DFT results

| crystal | space group | theory | ħω_p [eV] | rms Fermi velocity ⟨v_F²⟩^(1/2) [×10⁵ m/s] | resistivity–mean free path product (ρλ) [×10⁻¹⁶ Ω m²] | plasma frequency along the direction where it is lowest [eV] | maximum plasma frequency [eV] | electrical resistivity times electron mean free path (ρ·λ) for transport along the best axis [×10⁻¹⁶ Ω m²] |
|---|---|---|---|---|---|---|---|---|
| CaLa2Si6 | P6/mmm | r²SCAN | 5.18 | 6.15 | 12.0 | 3.52 | 5.83 | 9.77 |
| Zr2Fe12P7 | P-6 | r²SCAN | 1.07 | 1.41 | 72.8 | 0.38 | 1.78 | 28.6 |
| MnFeNi14 | P4/mmm | r²SCAN | 5.69 | 3.43 | 8.22 | 5.64 | 5.72 | 8.08 |
| Am2O2Cl | P-3m1 | r²SCAN | 1.03 | 0.79 | 41.1 | 0.86 | 1.11 | 39.9 |
| ScMoAl | Amm2 | r²SCAN | 2.59 | 2.60 | 21.9 | 1.63 | 3.07 | 15.5 |
| YCu5Au7 | Imm2 | r²SCAN | 4.92 | 7.13 | 15.4 | 4.39 | 5.20 | 14.4 |
| YIn2Al | P4/mmm | r²SCAN | 6.30 | 8.74 | 11.9 | 5.96 | 6.46 | 11.3 |
| Nb2Co2Zn | P4/mbm | r²SCAN | 2.73 | 3.19 | 22.3 | 2.59 | 2.99 | 19.1 |
| PaRu3Ga2 | P-3m1 | r²SCAN | 4.04 | 5.25 | 16.3 | 3.98 | 4.17 | 15.2 |
| La2MgIr5B2 | P4/mbm | r²SCAN | 3.73 | 5.21 | 20.2 | 3.03 | 4.03 | 18.6 |
| Y3Rh4Zn | P4/mmm | r²SCAN | 4.51 | 6.60 | 16.7 | 4.43 | 4.68 | 16.0 |
| UTaN2 | Pnma | r²SCAN | 1.81 | 1.96 | 31.7 | 1.47 | 2.30 | 20.5 |